Relaxed structures from a DFT study of AlH(MeCp) adsorbed on Al-terminated D023-ZrAl3(110)

They can include metastable forms and reference structures, such as a clean host or a free molecule. Learned potentials proposed many of the starting structures, and made any amorphous part.

A slab (Al67C6H8Zr18), relaxed in rev-vdW-DF2 with the first 48 atoms held:
99
Lattice="12.1265 0 0 -0.2084 12.1247 0 0 0 25" pbc="T T F"
Al 6.063 0 6
Al 0.993 1.01 6
Al 8.05 2.021 6
Al 2.979 3.031 6
Al 10.036 4.042 6
Al 4.966 5.052 6
Al -0.104 6.062 6
Al 6.952 7.073 6
Al 1.882 8.083 6
Al 8.938 9.094 6
Al 3.869 10.104 6
Al 10.925 11.114 6
Al 3.529 0.505 7.417
Zr 10.662 1.439 7.417
Zr 5.437 2.602 7.417
Al 0.444 3.537 7.417
Al 7.502 4.546 7.417
Zr 2.508 5.481 7.417
Zr 9.41 6.644 7.417
Al 4.416 7.579 7.417
Al 11.474 8.588 7.417
Zr 6.481 9.523 7.417
Zr 1.256 10.685 7.417
Al 8.389 11.62 7.417
Al 6.063 0 8.834
Al 0.993 1.01 8.834
Al 8.05 2.021 8.834
Al 2.979 3.031 8.834
Al 10.036 4.042 8.834
Al 4.966 5.052 8.834
Al -0.104 6.062 8.834
Al 6.952 7.073 8.834
Al 1.882 8.083 8.834
Al 8.938 9.094 8.834
Al 3.869 10.104 8.834
Al 10.925 11.114 8.834
Zr 3.451 0.581 10.25
Al 10.584 1.516 10.25
Al 5.515 2.525 10.25
Zr 0.522 3.46 10.25
Zr 7.423 4.623 10.25
Al 2.43 5.558 10.25
Al 9.488 6.567 10.25
Zr 4.495 7.502 10.25
Zr 11.396 8.665 10.25
Al 6.403 9.599 10.25
Al 1.334 10.608 10.25
Zr 8.467 11.543 10.25
Al 6.058 0.001 11.577
Al 8.053 2.023 11.587
Al 10.035 4.037 11.586
Al -0.102 6.06 11.584
Al 1.881 8.087 11.593
Al 3.866 10.096 11.612
Al 1.012 1.028 11.715
Al 2.969 3.021 11.722
Al 4.979 5.066 11.727
Al 6.93 7.059 11.725
Al 8.942 9.095 11.699
Al 10.905 11.102 11.704
Zr 5.455 2.599 13.049
Zr 9.411 6.622 13.043
Zr 1.243 10.671 13.05
Zr 10.676 1.43 13.06
Zr 2.501 5.488 13.063
Zr 6.474 9.541 13.05
Al 3.51 0.538 13.338
Al 11.379 8.641 13.349
Al 0.505 3.486 13.401
Al 7.438 4.608 13.41
Al 4.462 7.541 13.441
Al 8.475 11.551 13.435
Al 6.118 0.031 14.221
Al 8.072 2.027 14.238
Al 10.037 4.03 14.242
Al 12.012 6.056 14.237
Al 1.848 8.05 14.243
Al 3.986 10.135 14.38
Al 2.975 2.995 14.544
Al 6.939 7.063 14.549
Al 8.929 9.079 14.494
Al 1.002 1.03 14.554
Al 4.98 5.063 14.554
Al 10.933 11.12 14.597
Al 1.744 10.592 15.701
H 3.479 10.438 16.07
H 11.492 8.124 16.627
H 10.014 11.439 17.131
C 11.096 11.326 17.223
H 11.998 1.334 17.311
C 0.109 0.274 17.384
C 11.762 10.104 17.444
C 11.16 8.74 17.483
H 10.062 8.786 17.451
C 1.025 10.403 17.672
C 1.156 11.857 17.667
H 2.273 0.286 17.901
H 1.728 9.72 18.154
H 11.455 8.206 18.399

A slab (Al67C6H8Zr18), relaxed in rev-vdW-DF2 with the first 48 atoms held:
99
Lattice="12.1265 0 0 -0.2084 12.1247 0 0 0 25" pbc="T T F"
Al 6.063 0 6
Al 0.993 1.01 6
Al 8.05 2.021 6
Al 2.979 3.031 6
Al 10.036 4.042 6
Al 4.966 5.052 6
Al -0.104 6.062 6
Al 6.952 7.073 6
Al 1.882 8.083 6
Al 8.938 9.094 6
Al 3.869 10.104 6
Al 10.925 11.114 6
Al 3.529 0.505 7.417
Zr 10.662 1.439 7.417
Zr 5.437 2.602 7.417
Al 0.444 3.537 7.417
Al 7.502 4.546 7.417
Zr 2.508 5.481 7.417
Zr 9.41 6.644 7.417
Al 4.416 7.579 7.417
Al 11.474 8.588 7.417
Zr 6.481 9.523 7.417
Zr 1.256 10.685 7.417
Al 8.389 11.62 7.417
Al 6.063 0 8.834
Al 0.993 1.01 8.834
Al 8.05 2.021 8.834
Al 2.979 3.031 8.834
Al 10.036 4.042 8.834
Al 4.966 5.052 8.834
Al -0.104 6.062 8.834
Al 6.952 7.073 8.834
Al 1.882 8.083 8.834
Al 8.938 9.094 8.834
Al 3.869 10.104 8.834
Al 10.925 11.114 8.834
Zr 3.451 0.581 10.25
Al 10.584 1.516 10.25
Al 5.515 2.525 10.25
Zr 0.522 3.46 10.25
Zr 7.423 4.623 10.25
Al 2.43 5.558 10.25
Al 9.488 6.567 10.25
Zr 4.495 7.502 10.25
Zr 11.396 8.665 10.25
Al 6.403 9.599 10.25
Al 1.334 10.608 10.25
Zr 8.467 11.543 10.25
Al 6.055 0.001 11.585
Al 8.046 2.026 11.589
Al 10.039 4.042 11.586
Al -0.105 6.057 11.588
Al 1.891 8.079 11.579
Al 3.865 10.117 11.59
Al 1.012 1.028 11.722
Al 2.967 3.012 11.728
Al 4.977 5.058 11.718
Al 6.933 7.049 11.741
Al 8.948 9.103 11.711
Al 10.927 11.112 11.698
Zr 10.658 1.453 13.049
Zr 2.496 5.477 13.048
Zr 6.447 9.545 13.044
Zr 1.274 10.67 13.044
Zr 5.451 2.589 13.055
Zr 9.412 6.645 13.072
Al 4.46 7.507 13.344
Al 3.491 0.534 13.384
Al 0.514 3.465 13.418
Al 7.444 4.594 13.383
Al 11.44 8.641 13.394
Al 8.487 11.537 13.377
Al 8.057 2.023 14.241
Al 10.037 4.049 14.24
Al -0.1 6.053 14.246
Al 1.88 8.068 14.223
Al 6.092 0.029 14.263
Al 3.849 10.078 14.303
Al 4.982 5.066 14.541
Al 10.965 11.128 14.498
Al 1.024 1.016 14.551
Al 2.979 3.003 14.553
Al 6.959 7.035 14.561
Al 9.027 9.05 14.659
Al 6.702 9.707 15.718
H 8.422 9.505 16.256
H 2.738 10.847 16.731
H 4.696 0.769 16.781
H 4.328 7.477 16.855
C 3.807 10.759 16.93
C 4.727 11.852 16.994
H 2.779 8.24 17.295
C 4.459 9.582 17.333
C 5.965 11.364 17.416
C 3.856 8.228 17.514
C 5.838 9.922 17.601
H 6.858 11.952 17.628
H 6.491 9.33 18.248
H 3.989 7.876 18.549

A slab (Al67C6H8Zr18), relaxed in rev-vdW-DF2 with the first 48 atoms held:
99
Lattice="12.1265 0 0 -0.2084 12.1247 0 0 0 25" pbc="T T F"
Al 6.063 0 6
Al 0.993 1.01 6
Al 8.05 2.021 6
Al 2.979 3.031 6
Al 10.036 4.042 6
Al 4.966 5.052 6
Al -0.104 6.062 6
Al 6.952 7.073 6
Al 1.882 8.083 6
Al 8.938 9.094 6
Al 3.869 10.104 6
Al 10.925 11.114 6
Al 3.529 0.505 7.417
Zr 10.662 1.439 7.417
Zr 5.437 2.602 7.417
Al 0.444 3.537 7.417
Al 7.502 4.546 7.417
Zr 2.508 5.481 7.417
Zr 9.41 6.644 7.417
Al 4.416 7.579 7.417
Al 11.474 8.588 7.417
Zr 6.481 9.523 7.417
Zr 1.256 10.685 7.417
Al 8.389 11.62 7.417
Al 6.063 0 8.834
Al 0.993 1.01 8.834
Al 8.05 2.021 8.834
Al 2.979 3.031 8.834
Al 10.036 4.042 8.834
Al 4.966 5.052 8.834
Al -0.104 6.062 8.834
Al 6.952 7.073 8.834
Al 1.882 8.083 8.834
Al 8.938 9.094 8.834
Al 3.869 10.104 8.834
Al 10.925 11.114 8.834
Zr 3.451 0.581 10.25
Al 10.584 1.516 10.25
Al 5.515 2.525 10.25
Zr 0.522 3.46 10.25
Zr 7.423 4.623 10.25
Al 2.43 5.558 10.25
Al 9.488 6.567 10.25
Zr 4.495 7.502 10.25
Zr 11.396 8.665 10.25
Al 6.403 9.599 10.25
Al 1.334 10.608 10.25
Zr 8.467 11.543 10.25
Al 6.072 0.003 11.611
Al 8.046 2.023 11.593
Al 10.039 4.04 11.588
Al -0.1 6.064 11.586
Al 1.88 8.08 11.587
Al 3.868 10.11 11.578
Al 1.002 1.021 11.723
Al 2.958 3.01 11.72
Al 4.975 5.071 11.697
Al 6.949 7.068 11.704
Al 8.952 9.115 11.724
Al 10.91 11.102 11.728
Zr 5.449 2.614 13.039
Zr 9.43 6.643 13.047
Zr 1.259 10.668 13.05
Zr 10.655 1.447 13.064
Zr 2.517 5.468 13.058
Zr 6.463 9.529 13.051
Al 3.493 0.525 13.337
Al 0.496 3.477 13.404
Al 7.444 4.639 13.351
Al 4.488 7.493 13.434
Al 11.41 8.651 13.412
Al 8.426 11.577 13.44
Al 8.083 2.058 14.243
Al 10.037 4.054 14.245
Al -0.092 6.06 14.242
Al 1.876 8.06 14.237
Al 3.838 10.049 14.222
Al 5.822 12.006 14.379
Al 1.031 1.017 14.549
Al 6.966 7.081 14.505
Al 8.947 9.11 14.548
Al 2.962 3.025 14.569
Al 4.964 5.04 14.584
Al 10.914 11.102 14.555
Al 5.566 2.133 15.685
H 5.731 0.399 16.068
H 4.485 5.952 17.013
H 6.873 4.729 17.222
C 4.65 4.885 17.165
C 5.895 4.261 17.328
C 3.626 3.917 17.419
H 2.554 4.114 17.401
C 5.665 2.874 17.645
C 4.218 2.694 17.747
H 2.491 1.407 17.835
H 4.045 0.54 17.905
H 6.397 2.226 18.134
C 3.521 1.456 18.219
H 3.471 1.442 19.32

A slab (Al67C6H8Zr18), relaxed in rev-vdW-DF2 with the first 48 atoms held:
99
Lattice="12.1265 0 0 -0.2084 12.1247 0 0 0 25" pbc="T T F"
Al 6.063 0 6
Al 0.993 1.01 6
Al 8.05 2.021 6
Al 2.979 3.031 6
Al 10.036 4.042 6
Al 4.966 5.052 6
Al -0.104 6.062 6
Al 6.952 7.073 6
Al 1.882 8.083 6
Al 8.938 9.094 6
Al 3.869 10.104 6
Al 10.925 11.114 6
Al 3.529 0.505 7.417
Zr 10.662 1.439 7.417
Zr 5.437 2.602 7.417
Al 0.444 3.537 7.417
Al 7.502 4.546 7.417
Zr 2.508 5.481 7.417
Zr 9.41 6.644 7.417
Al 4.416 7.579 7.417
Al 11.474 8.588 7.417
Zr 6.481 9.523 7.417
Zr 1.256 10.685 7.417
Al 8.389 11.62 7.417
Al 6.063 0 8.834
Al 0.993 1.01 8.834
Al 8.05 2.021 8.834
Al 2.979 3.031 8.834
Al 10.036 4.042 8.834
Al 4.966 5.052 8.834
Al -0.104 6.062 8.834
Al 6.952 7.073 8.834
Al 1.882 8.083 8.834
Al 8.938 9.094 8.834
Al 3.869 10.104 8.834
Al 10.925 11.114 8.834
Zr 3.451 0.581 10.25
Al 10.584 1.516 10.25
Al 5.515 2.525 10.25
Zr 0.522 3.46 10.25
Zr 7.423 4.623 10.25
Al 2.43 5.558 10.25
Al 9.488 6.567 10.25
Zr 4.495 7.502 10.25
Zr 11.396 8.665 10.25
Al 6.403 9.599 10.25
Al 1.334 10.608 10.25
Zr 8.467 11.543 10.25
Al 8.053 2.021 11.586
Al 10.033 4.038 11.587
Al -0.105 6.067 11.577
Al 1.89 8.085 11.611
Al 3.864 10.106 11.595
Al 5.857 12.122 11.585
Al 1.004 1.03 11.703
Al 2.977 3.027 11.7
Al 4.979 5.074 11.725
Al 6.937 7.06 11.727
Al 8.947 9.104 11.722
Al 10.907 11.094 11.714
Zr 5.457 2.601 13.044
Zr 9.412 6.625 13.049
Zr 1.268 10.698 13.05
Zr 10.67 1.425 13.059
Zr 2.489 5.486 13.05
Zr 6.472 9.529 13.063
Al 11.439 8.605 13.338
Al 3.472 0.597 13.35
Al 0.513 3.45 13.434
Al 7.437 4.608 13.41
Al 4.454 7.533 13.44
Al 8.44 11.559 13.403
Al 6.067 0.01 14.239
Al 8.06 2.019 14.242
Al 10.028 4.018 14.237
Al 11.991 6.005 14.22
Al 3.898 10.137 14.247
Al 1.852 7.96 14.377
Al 2.992 3.039 14.497
Al 4.974 5.064 14.549
Al 8.973 9.097 14.543
Al 0.986 1.002 14.595
Al 6.94 7.058 14.554
Al 10.904 11.104 14.556
Al 1.351 10.189 15.698
H 1.535 8.458 16.068
H 3.944 0.453 16.67
H 0.61 1.912 17.122
C 0.73 0.831 17.214
H 10.726 0.122 17.271
C 11.578 12.015 17.356
C 1.952 0.173 17.453
C 3.311 0.784 17.513
H 3.259 1.881 17.478
C -0.002 10.764 17.645
C 1.451 10.904 17.671
H 11.574 9.85 17.862
H 2.129 10.21 18.174
H 3.831 0.493 18.44

A slab (Al67C6H8Zr18), relaxed in rev-vdW-DF2 with the first 48 atoms held:
99
Lattice="12.1265 0 0 -0.2084 12.1247 0 0 0 25" pbc="T T F"
Al 6.063 0 6
Al 0.993 1.01 6
Al 8.05 2.021 6
Al 2.979 3.031 6
Al 10.036 4.042 6
Al 4.966 5.052 6
Al -0.104 6.062 6
Al 6.952 7.073 6
Al 1.882 8.083 6
Al 8.938 9.094 6
Al 3.869 10.104 6
Al 10.925 11.114 6
Al 3.529 0.505 7.417
Zr 10.662 1.439 7.417
Zr 5.437 2.602 7.417
Al 0.444 3.537 7.417
Al 7.502 4.546 7.417
Zr 2.508 5.481 7.417
Zr 9.41 6.644 7.417
Al 4.416 7.579 7.417
Al 11.474 8.588 7.417
Zr 6.481 9.523 7.417
Zr 1.256 10.685 7.417
Al 8.389 11.62 7.417
Al 6.063 0 8.834
Al 0.993 1.01 8.834
Al 8.05 2.021 8.834
Al 2.979 3.031 8.834
Al 10.036 4.042 8.834
Al 4.966 5.052 8.834
Al -0.104 6.062 8.834
Al 6.952 7.073 8.834
Al 1.882 8.083 8.834
Al 8.938 9.094 8.834
Al 3.869 10.104 8.834
Al 10.925 11.114 8.834
Zr 3.451 0.581 10.25
Al 10.584 1.516 10.25
Al 5.515 2.525 10.25
Zr 0.522 3.46 10.25
Zr 7.423 4.623 10.25
Al 2.43 5.558 10.25
Al 9.488 6.567 10.25
Zr 4.495 7.502 10.25
Zr 11.396 8.665 10.25
Al 6.403 9.599 10.25
Al 1.334 10.608 10.25
Zr 8.467 11.543 10.25
Al 6.055 0.001 11.585
Al 8.046 2.026 11.589
Al 10.039 4.043 11.586
Al -0.105 6.057 11.588
Al 1.891 8.079 11.58
Al 3.865 10.117 11.589
Al 1.012 1.029 11.722
Al 2.967 3.013 11.728
Al 4.977 5.059 11.718
Al 6.933 7.049 11.741
Al 8.948 9.103 11.711
Al 10.927 11.112 11.698
Zr 10.658 1.453 13.049
Zr 2.496 5.478 13.048
Zr 6.448 9.545 13.044
Zr 1.275 10.671 13.045
Zr 5.451 2.59 13.055
Zr 9.412 6.645 13.072
Al 4.461 7.507 13.344
Al 3.491 0.536 13.383
Al 0.514 3.465 13.418
Al 7.444 4.594 13.383
Al 11.44 8.642 13.394
Al 8.487 11.537 13.378
Al 8.057 2.023 14.24
Al 10.037 4.049 14.24
Al -0.1 6.054 14.246
Al 1.881 8.069 14.225
Al 6.092 0.03 14.264
Al 3.85 10.08 14.299
Al 4.982 5.067 14.542
Al 10.965 11.129 14.498
Al 1.024 1.018 14.551
Al 2.979 3.004 14.553
Al 6.959 7.035 14.561
Al 9.027 9.05 14.659
Al 6.703 9.709 15.718
H 8.423 9.503 16.256
H 2.763 10.917 16.735
H 4.763 0.802 16.782
H 4.286 7.514 16.872
C 3.829 10.808 16.937
C 4.773 11.881 16.994
H 2.751 8.31 17.302
C 4.458 9.618 17.339
C 6.002 11.367 17.414
C 3.827 8.277 17.524
C 5.844 9.929 17.603
H 6.907 11.937 17.623
H 6.488 9.324 18.247
H 3.949 7.929 18.562
